Calculated properties

crystal	space group	system	functional	remark	result
LaTiGe2(001) surface	Cmcm, no. 63	4.1 Å slab	PBE	-	computed band gap 0.00 eV
spinel zinc gallate	Fd-3m, no. 227	neutral point defect V_Ga, periodic cell with 28 atoms	LDA	-	cell spin magnetic moment 3 Bohr magnetons; largest local spin magnetic moment μ_spin 0.425 Bohr magnetons
ZrN	P-3m1	C substituting for N, 1 in 18	MACE-MPA-0 (machine-learned potential)	-	substitutional energy 1.73 eV
CsNa2BO3(100) surface	Pmmn, no. 59	5.9 Å slab	PBE+D3(BJ)	-	EA 1.12 eV
MoSi2-type Hf2Cu(110) surface	I4/mmm, no. 139	6.6 Å slab	LDA	-	computed band gap 0.00 eV
Re2Al	I4/mmm, no. 139	neutral point defect V_Al, 27-atom cell, Al-rich growth conditions	PBEsol	-	energy of formation 3.27 eV
CuAlSnO4	Imma, no. 74	-	PBEsol	-	largest local spin magnetic moment μ_spin 0.112 Bohr magnetons
HfTi2Nb3C5N	Cm, no. 8	-	PBEsol	-	volume per atom 10.8 Å3/atom
MgCdZn2S4(010) surface	Cm, no. 8	5.9 Å slab	r2SCAN	-	computed band gap 3.05 eV
Ti4AlSi3	Pm, no. 6	-	LDA	doubtful: it includes the strain energy of another functional's geometry	E_f -0.70 eV/atom
SnGe2N4	Pm, no. 6	neutral point defect Ge_Sn (site 2 of 2), pure-element reservoirs, 28-atom supercell	MACE-MPA-0 (machine-learned potential)	-	energy of formation -1.23 eV
YScN2	C2/m	(010) surface, 5.0 Å film	LDA	-	EA 2.80 eV